{"formula": "Ba2Cr2O5", "sg": "Pbam", "xc": "r²SCAN", "total magnetic moment per atom [μB/atom]": 0.00}
{"formula": "Fe4MnCdO8", "sg": "F-43m", "xc": "r²SCAN", "total magnetic moment per atom [μB/atom]": 1.07}
{"formula": "nickel oxide (NiO)", "sg": "R-3m", "case": "biaxially strained by +1.5% in the (0001) plane", "xc": "AM05+U", "total magnetic moment per atom [μB/atom]": 0.00}
{"formula": "NiPd", "sg": "R-3m", "case": "biaxially strained by +2% in the (0001) plane", "xc": "PBEsol", "total magnetic moment per atom [μB/atom]": 0.54}
{"formula": "VHfN2", "sg": "P4/mmm", "xc": "PW91", "total magnetic moment per atom [μB/atom]": 0.35}
{"formula": "ReMo2WS8", "sg": "P3m1", "case": "+3.6% (0001) biaxial strain, out-of-plane dimension fixed", "xc": "PBE+D3(BJ)", "total magnetic moment per atom [μB/atom]": 0.04}
{"formula": "NiZrCo6Ge5", "sg": "P-6m2", "xc": "rev-vdW-DF2", "total magnetic moment per atom [μB/atom]": 0.03}
{"formula": "wurtzite manganese mononitride", "case": "+2% (0001) biaxial strain, out-of-plane dimension fixed", "xc": "PBEsol", "total magnetic moment per atom [μB/atom]": 0.65}
{"formula": "CoCu", "sg": "Pm-3m", "xc": "PBEsol", "total magnetic moment per atom [μB/atom]": 0.72}
{"formula": "CrMoO4", "sg": "Cmm2", "case": "ε_[100] = +2%, uniaxial", "xc": "PBE", "total magnetic moment per atom [μB/atom]": 0.00}
{"formula": "Cr2Cs2P2O7", "sg": "Imm2", "xc": "r²SCAN", "total magnetic moment per atom [μB/atom]": 0.46}
{"formula": "MnFe2Co4Ni5", "sg": "Pmmm", "case": "+1.2% uniaxial strain along [001]", "xc": "LDA", "total magnetic moment per atom [μB/atom]": 1.24}
{"formula": "VTaSe5", "sg": "I4mm", "xc": "SCAN", "total magnetic moment per atom [μB/atom]": 0.12}
{"formula": "AlCr2F9", "sg": "Cmcm", "xc": "PBE+U", "total magnetic moment per atom [μB/atom]": 0.00}
{"formula": "CrVO4-type vanadium(III) phosphate", "xc": "PBEsol", "remark": "not the ground state", "total magnetic moment per atom [μB/atom]": 0.33}
{"formula": "thiospinel MnSc2S4", "case": "ε_[001] = +1.6%, uniaxial", "xc": "AM05+U", "total magnetic moment per atom [μB/atom]": 0.71}